DFT results

GGA-PBEsol predicts that wadsleyite (magnesium orthosilicate) (+0.5% uniaxial strain along [001]) has a theoretical Eg^dir of 4.594 eV. Experimentally, unstrained Mg2SiO4 (forsterite, Pnma) has a band gap of 8.4 eV (single crystal).